Computed values

amorphous Ga2O3 (a-Ga2O3), O atom (bonded to 3 Ga; 3.37 Å from the defect) at interstitial H (charge -1; as a hydroxyl; nearest metals Ga at 2.5 Å, Ga at 2.6 Å, Ga at 2.9 Å, Ga at 3.2 Å and Ga at 3.2 Å) by r2SCAN meta-GGA (remark: such values missed their lab check; a learned potential made the glass; it may ionize in a larger cell; metals trap two of the electrons) => quadrupole coupling C_Q of ¹⁷O 5.65 MHz, field-gradient asymmetry η 0.34
single W adatom on the Ta(110) surface whose outermost layer is one-quarter Mg by transition-state theory on PBEsol with r²SCAN+rVV10's prefactor (remark: not checked against measurements; the adatom is metastable, as it's lower once it enters or rearranges the surface; the added element's arrangement is assumed) => rate per path of hopping in the easiest direction (25 °C) 2.8e-19 s⁻¹, rate per path of hopping in the easiest direction (100 °C) 5e-13 s⁻¹, rate per path of hopping in the easiest direction (250 °C) 6.8e-06 s⁻¹, rate per path of hopping in the easiest direction (400 °C) 0.060 s⁻¹
amorphous In-Ga-Zn oxide (In:Ga:Zn = 3:2:1), O atom (bonded to 2 In and 1 Ga; 3.11 Å from the defect) at an O vacancy holding one H (charge +1; as H on metal; the missing O was bonded to 3 In and 1 Ga; nearest metals In at 2.1 Å, In at 2.3 Å, In at 2.3 Å, Ga at 2.4 Å and Ga at 3.7 Å) by r2SCAN meta-GGA (remark: such values missed their lab check; a learned potential made the glass) => quadrupole coupling C_Q of ¹⁷O 5.24 MHz, field-gradient asymmetry η 0.20
gas-phase dissociative electron attachment e⁻ + VO(OEt)3 → V(OEt)3⁻ + O by B2GP-PLYP-D3(BJ)//ωB97X-D3(BJ) (remark: not checked against measurements) => thermochemical threshold energy at 0 K 6.29 eV
amorphous In-Ga-Zn oxide (In:Ga:Zn = 2:1:3), O atom (bonded to 1 In, 1 Ga and 1 Zn; 2.13 Å from the defect) at interstitial H (charge +1; as a hydroxyl; nearest metals Zn at 2.4 Å, In at 2.7 Å, In at 2.7 Å, Zn at 2.9 Å and Zn at 3.0 Å) by r2SCAN meta-GGA (remark: not checked against measurements; a learned potential made the glass; without the cell's charged background, about 0.2 eV higher per unit of positive charge; with the core hole its sign may differ) => initial-state O 1s binding-energy shift (relative to its element's mean in the defect-free film) 0.22 eV, initial-state O 1s binding-energy shift (relative to the same atom without the defect) 0.26 eV
non-crystalline MgSiO3, one Ar atom by transition-state theory on r²SCAN on r²SCAN+rVV10 geometries (remark: not checked against measurements; a learned potential made the glass; uncertain by an order of magnitude or more; a real film may be far more permeable; in some cells a lower path may be missing, or one of the path's saddles is unconfirmed, so the barrier may be too low) => log10 of the permeability in mol/(m s Pa) (dilute gas, 25 °C, median over 5 cells) -76.8, log10 of the permeability in mol/(m s Pa) (dilute gas, 200 °C, median over 5 cells) -53.7, log10 of the permeability in mol/(m s Pa) (dilute gas, 400 °C, median over 5 cells) -42.0, log10 of the permeability in mol/(m s Pa) (dilute gas, 900 °C, median over 5 cells) -30.1
gallium(III) nitride (GaN), In-Li pair (In_Ga–Li_Ga), charge state -2 by r2SCAN meta-GGA (remark: such values missed their lab check) => initial-state N 1s binding-energy shift from the perfect crystal (one atom 1.3 Å from the defect's centre) -1.91 eV, initial-state N 1s binding-energy shift from the perfect crystal (one atom 2.3 Å from the defect's centre) -0.93 eV, initial-state N 1s binding-energy shift from the perfect crystal (one atom 2.5 Å from the defect's centre) -1.80 eV, initial-state N 1s binding-energy shift from the perfect crystal (one atom 2.6 Å from the defect's centre) -1.79 eV, initial-state N 1s binding-energy shift from the perfect crystal (mean over 2 atoms 3.3 Å from the defect's centre) -0.81 eV, initial-state N 1s binding-energy shift from the perfect crystal (one atom 3.4 Å from the defect's centre) -1.85 eV
hexagonal lanthana, O vacancy (V_O), charge -2, spin 1, on the O site with 4 La at a mean 2.39 Å, about C3v symmetry, nucleus: O with 4 La at 2.35 to 2.48 Å, 8.49 Å from the atom with the most spin by HSE06 hybrid DFT => isotropic ¹⁷O hyperfine coupling a 2.42 MHz, axial ¹⁷O hyperfine coupling b (A∥ = a + 2b) 0.17 MHz, quadrupole coupling eQVzz/h of ¹⁷O -0.54 MHz, field-gradient asymmetry η 0.00, net spin on the atom (in its Voronoi cell) -0.003 electrons, net s spin on the atom (in its PAW sphere) -0.001 electrons